Calculated properties

Crystal  Space group  System  Method  Mean atomic volume [Å^3/atom]
Ga2NP  R3m, No. 160  -  DFT-HSE06  16
CsF3  R-3m, No. 166  -  DFT-HSE06  20
Ca4NPTe  Cmcm, No. 63  -  DFT-r2SCAN  24
K2CsOI  P4/mmm, No. 123  -  DFT-PBEsol  33
LuTi2Ga4  I4/mmm, No. 139  -  OFR2  17
SnSTe  P6_3mc, No. 186  +1% axial strain in the [1-100] direction  rVV10  28
CaScAs  P4/nmm, No. 129  -  DFT (LDA)  22
SrCaO2  P4/mmm  -  DFT-PBEsol  15